DFT results

We ran PBEsol + defect scattering theory on Pd on Co's site in CoSi in P213 (remark: not checked against measurements; only the initial slope, as a whole at.% may add far less; may not be converged with the cell's size) and found that its Δρ0/c in the dilute limit is 54.2 μΩ cm per at.%.